compound & space group & system & theory & result \\
\hline
Ti Σ7(21-30) with Be and Ni & - & - & VASP (PBEsol) & grain-boundary energy γGB -0.053 J/m^2; interfacial work of separation 3.89 J/m^2; grain-boundary segregation energy E_seg -0.660 eV per solute \\
Si: the Si(001) surface with 1 Cl and 2 F added, and 1 Si removed, structure 557da7 & - & - & our DFT code (PBEsol) & E − E_start -0.72 eV \\
Sn in Al28Ga20N48 at +1% strain & - & - & HSE (32% exact exchange) with Kumagai-Oba charge correction & (+/−) level depth 0.304 eV; correlation energy U of the defect center -0.215 eV; E_opt 1.79 eV \\
WTaTiB₆ & R3m, no. 160 & - & r2SCAN meta-GGA & formation energy per atom -0.7 eV per atom \\
NiMg₃Si₂ & Pmn2₁, no. 31 & - & r2SCAN meta-GGA & net spin moment 0.0 Bohr magnetons per atom \\
Pt3AuBi8 & R-3 & (10-11) surface & RPBE & hydrogen adsorption energy calculated with the RPBE functional 0.13 eV; energy of adsorption of OH (GGA-RPBE) 0.67 eV; RPBE-calculated ΔE_ads(H) − ΔE_ads(OH) -0.54 eV \\
RbScO2 & R-3m & - & r2SCAN meta-GGA & calculated density 4.60 g/cm3; ΔE vs. competing phases -24 meV/atom; cohesive energy (E_coh) 5.55 eV per atom \\
Er3Pt4 & R-3 & (11-20) surface & r2SCAN meta-GGA & vacuum work function 4.1 eV \\
UTl₂O₄ & Cmce, no. 64 & - & r2SCAN meta-GGA & cell volume per atom 20 Å^3/atom \\
Hg₂AsCl₂ & P2₁/c, no. 14 & - & r2SCAN meta-GGA & calculated density 6.87 g/cm3; ΔE vs. competing phases -4 meV/atom; cohesive energy (E_coh) 1.85 eV per atom \\
WS₂:Ta ([Ta] = 10^20.7 cm⁻³, growth temperature 1100 °C, anion share 0.8) & - & - & our DFT code (r2SCAN) & log10 p (cm^-3) 20.70; supersaturation Δμ -0.0937 eV \\
Hg2PCl2 & C2/m & - & r2SCAN, of the electrons alone, at long wavelengths & refractive index n 2.516; n_max − n_min 0.137 \\
Fe₂NiAs₂Te₄ & P2₁/c, no. 14 & no spin & r2SCAN+rVV10 & calculated density 7.96 g/cm3; cohesive energy (E_coh) 3.56 eV per atom \\
L12 Rh₃Nb & - & (111)-oriented surface & DFT (PBE) & specific surface energy 2.3 J/m^2 \\
Ir₂W & C2/m, no. 12 & - & r2SCAN meta-GGA & calculated density 21.48 g/cm3; cohesive energy (E_coh) 7.71 eV per atom; electronic DOS g(EF) 0.548 per eV per atom \\
Ca₃Ag₂K₂Br₁₀ & C2/m, no. 12 & element: Ag, temperature: 600, vacancies: 0 & PET-MAD, by classical dynamics & log10 D*(Ag) at 600 K (value or upper limit, perfect crystal, universal-potential MD) -4.89 cm²/s; log₁₀ σ_ion of Ag (value or upper limit, 600 K, perfect crystal, uMLIP-MD) -0.55 S/cm; Arrhenius activation energy of Ag diffusivity in the defect-free lattice from MD with a universal interatomic potential 0.15 eV \\